Simulation summary

crystal; symmetry; method; remark; calculated smallest direct band-gap energy E_g,dir [eV]
CdBe3Se4; I-42m; hybrid DFT (HSE06); -; 3.53
O7Pb2Pr2; Fd-3m; DFT (r2SCAN); 4f levels left out; 1.40